Calculated properties

Compound; Symmetry; Theory; ΔEf [eV per atom]
Mg8 Pb1; I4/mmm; vdW-DF3-opt2; -0.02